Calculated properties

- ordered Sn₀.₂₅Si₀.₇₅S₂ (C2): PBE excess enthalpy over a mechanical mixture of I4̄2d SnS₂ and I4̄2d SiS₂ -4.752 meV/atom
- ordered Sn₀.₅Si₀.₅S₂ (I4̄): PET-OMAD-S (machine-learned potential) excess enthalpy over a mechanical mixture of I4̄2d SnS₂ and I4̄2d SiS₂ -16.36 meV/atom